First-principles data

compound	symmetry	case	functional	longest Si bond length in the first coordination shell [angstrom]	strain along the (001) plane normal [%]
GeSi5N8	Pm, no. 6	-1% (001) biaxial strain	DFT-PBEsol	1.756	0.747